Simulation summary

[r²SCAN] YSc2ZnO in P4/mmm: number of 4d electrons per yttrium atom in filled states = 2.4, mean energy of the filled yttrium 4d states measured from the Fermi level = -1.94 eV, number of 3d electrons per scandium atom in filled states = 1.9, mean energy of the filled scandium 3d states measured from the Fermi level = -1.65 eV, number of 3d electrons per zinc atom in filled states = 9.9, mean energy of the filled zinc 3d states measured from the Fermi level = -6.84 eV